DFT results

NiSn (P63/mmc, No. 194), +0.75% [0001] uniaxial strain; HSEsol; theoretical bandgap: 0.0 eV